Within GGA-PBEsol, monoclinic V₄Rh (C2/m) is found to have a density of states within about 0.2 eV of the Fermi level of 0.838 states/eV per atom.
a (001)-oriented orthorhombic NbCo surface (Pnma) (thickness t = 7.5 Å) was studied in HSE, where its density of states within about 0.2 eV of the Fermi level equals 0.604 states/eV per atom.
Within GGA-PBEsol, a (112̄0)-oriented rhombohedral Y₂PtTe surface (R3̄m) (thickness t = 6.1 Å) is found to have a density of states within about 0.2 eV of the Fermi level of 0.283 states/eV per atom.
Within MS0, the (010) surface of ZrTi2WN2 (Amm2) (3.5 Å film) is found to have a density of states within about 0.2 eV of the Fermi level of 0.894 states/eV per atom.
Within GGA-PBEsol, the (311) surface plane of cubic uranium trisilicide (USi₃) (Pm3̄m) (thickness t = 12.0 Å) is found to have a density of states within about 0.2 eV of the Fermi level of 1.181 states/eV per atom.
The (100) surface of YPd7Si2 (I4/mmm) (6.0 Å film) was studied in GGA-PBEsol, where its density of states within about 0.2 eV of the Fermi level equals 0.398 states/eV per atom.
The (111) surface of L12 Ni3Ge (Pm-3m) (4.1 Å film) was studied in GGA-PBEsol, where its density of states within about 0.2 eV of the Fermi level equals 1.479 states/eV per atom.
Within HISS, monoclinic Ni₅Ge (C2/m) is found to have a density of states within about 0.2 eV of the Fermi level of 0.280 states/eV per atom, a spin polarisation near the Fermi level of -20.30 % and a largest spin moment on one atom of 0.917 μB.
The (010) surface of Ca3Zn (Pnma) (14.9 Å film) was studied in GGA-PBEsol, where its density of states within about 0.2 eV of the Fermi level equals 1.128 states/eV per atom.
a (010)-oriented monoclinic Sr₂Ag₂In surface (C2/c) (thickness t = 12.2 Å) was studied in HSE, where its density of states within about 0.2 eV of the Fermi level equals 0.606 states/eV per atom.
Within GGA-PBEsol, V4Rh4Co (I4/mmm) is found to have a density of states within about 0.2 eV of the Fermi level of 1.024 states/eV per atom, a shear modulus (Hill average) of 68.63 GPa, a Young's modulus (Hill average) of 189.0 GPa, an elastic constant C11 of 299.0 GPa, an elastic constant C12 of 270.0 GPa and an elastic constant C13 of 210.3 GPa.
Within LDA (VWN), a (010) film of VNi2Ge (about 8 Å thick (on the ordered crystal's own axes), with Pt for the outermost Ni) is found to have a density of states within about 0.2 eV of the Fermi level of 0.755 states/eV per atom.
tetragonal HfZr₂Ag (P4/mmm) was studied in DFT-LDA, where its density of states within about 0.2 eV of the Fermi level equals 0.771 states/eV per atom.
Within r²SCAN, a (112̄0)-oriented rhombohedral Ti₃WRu₄ surface (R3̄m) (thickness t = 8.6 Å) (remark: doubtful) is found to have a density of states within about 0.2 eV of the Fermi level of 0.683 states/eV per atom.
Within r²SCAN, the (001) surface of lacunar spinel V4GaSe8 (F-43m) (5.0 Å film) is found to have a density of states within about 0.2 eV of the Fermi level of 0.488 states/eV per atom and a spin polarisation near the Fermi level of 88.60 %.
Within HSE12, a (100)-oriented tetragonal Ag₄Cu surface (P4/nmm) (thickness t = 5.7 Å) is found to have a density of states within about 0.2 eV of the Fermi level of 0.238 states/eV per atom.
Within GGA-PBEsol, a (112̄0)-oriented hexagonal ScAgSn surface (P6̄m2) (thickness t = 4.7 Å) is found to have a density of states within about 0.2 eV of the Fermi level of 1.050 states/eV per atom.
A film, in (001) orientation, of Pt₃AgCu₈ (thickness ≈ 13 Å, indexed as {111} in the underlying cubic cell, Ir substituted for the outermost Cu) was studied in HSE (remark: doubtful: the cells may differ in a second way, such as a distortion that only some of them made, so their differences needn't come from the stated change), where its density of states within about 0.2 eV of the Fermi level equals 0.421 states/eV per atom.
Within N12, a (100)-oriented tetragonal ScHfCu surface (P4/nmm) (thickness t = 4.7 Å) is found to have a density of states within about 0.2 eV of the Fermi level of 1.492 states/eV per atom.
Within vdW-DF3-opt1, a film, in (112̄0) orientation, of BaAgSi (~11 Å thick, indexed on the ordered crystal's axes, outermost Ag replaced by Au) is found to have a density of states within about 0.2 eV of the Fermi level of 0.843 states/eV per atom.
A film, in (010) orientation, of Au₃In₂Sn (~8 Å thick, indexed on the ordered crystal's axes, outermost In replaced by Bi) was studied in GGA-PBEsol (remark: doubtful), where its density of states within about 0.2 eV of the Fermi level equals 0.359 states/eV per atom.
A (010) film of Sr2PtI (about 9 Å thick (on the ordered crystal's own axes)) was studied in GGA-PBEsol, where its density of states within about 0.2 eV of the Fermi level equals 0.458 states/eV per atom.
The (100) surface plane of tetragonal tetraberyllium boride (Be₄B) (P4/nmm) (thickness t = 10.0 Å) was studied in HSE, where its density of states within about 0.2 eV of the Fermi level equals 0.096 states/eV per atom.
Within DFT-LDA, rhombohedral SrNiAl₂ (R3̄m) is found to have a density of states within about 0.2 eV of the Fermi level of 0.748 states/eV per atom and a mean Fermi velocity of 4.043 10⁵ m/s.
tetragonal NbCuAl (I4mm) was studied in r²SCAN+SOC, where its density of states within about 0.2 eV of the Fermi level equals 0.411 states/eV per atom and its mean Fermi velocity equals 4.997 10⁵ m/s.
a (112̄0)-oriented rhombohedral BaSrCuGe surface (R3m) (thickness t = 6.5 Å) was studied in HSE, where its density of states within about 0.2 eV of the Fermi level equals 0.456 states/eV per atom.
a (001)-oriented tetragonal LaAu₄ surface (I4/mmm) (thickness t = 4.8 Å) was studied in r²SCAN+SOC (remark: doubtful), where its density of states within about 0.2 eV of the Fermi level equals 0.444 states/eV per atom.
a (112̄0)-oriented rhombohedral MgPt₂Zn₂Ga₂ surface (R3̄m) (thickness t = 8.6 Å) was studied in GGA-PBEsol, where its density of states within about 0.2 eV of the Fermi level equals 0.375 states/eV per atom.
Within rMS-RPBEl, the (001) surface of Hf2CoN2 (I4/mmm) (5.8 Å film) is found to have a density of states within about 0.2 eV of the Fermi level of 0.237 states/eV per atom and a largest spin moment on one atom of 0.985 μB.
tetragonal Ta₅W₃ (P4/mmm) was studied in r²SCAN+SOC, where its density of states within about 0.2 eV of the Fermi level equals 0.888 states/eV per atom.
a (100)-oriented orthorhombic TaNbNi surface (Fddd) (thickness t = 5.0 Å) was studied in r²SCAN, where its density of states within about 0.2 eV of the Fermi level equals 1.190 states/eV per atom.
a (100)-oriented tetragonal TaNb₅W₂ surface (I4/mmm) (thickness t = 4.6 Å) was studied in HISS, where its density of states within about 0.2 eV of the Fermi level equals 1.112 states/eV per atom.